KBe2BO3Cl2 [R32, #155] | SevenNet-l3i5 (machine-learned potential) | mean atomic volume: 17 A^3/atom
Tl2CdSiS4 [I-42m, #121] | DFT-r2SCAN | mean atomic volume: 25 A^3/atom
Pb4SrTe5 (lead strontium telluride) [R-3m, #166], +1.6% (0001) biaxial strain | PET-OMat-S (machine-learned potential) | mean atomic volume: 37 A^3/atom
Pd3Ni2AgIn2 intermetallic [R3m, #160] | DFT-PBEsol | mean atomic volume: 15 A^3/atom
Au2HgSiS2Se2 [Fmm2, #42] | r2SCAN+D3(BJ) | mean atomic volume: 23 A^3/atom
MgMnCu4Al2 intermetallic [P4/mmm, #123] | PET-OMat-S (machine-learned potential) (remark: not the ground state) | mean atomic volume: 14 A^3/atom
La6Al2NO [Fm-3m, #225], -3% (110) biaxial strain | DFT-r2SCAN | mean atomic volume: 25 A^3/atom
NaBiZr2O6 [C2/m] | MACE-MPA-0 (machine-learned potential) | mean atomic volume: 18 A^3/atom